Computed values

PBEsol on HSE06 geometries predicts that a calcium-for-aluminum substitution complexed with a lithium-for-aluminum substitution (Ca_{Al}–Li_{Al}) in wurtzite aluminum nitride (charge 0, spin 1/2, about C1 symmetry, nucleus: Al with 4 N at 1.84 to 1.99 Å, 1.99 Å from the atom with the most spin) has a ²⁷Al CQ of 9.22 MHz and a Voronoi spin population of the atom of 0.007 electrons.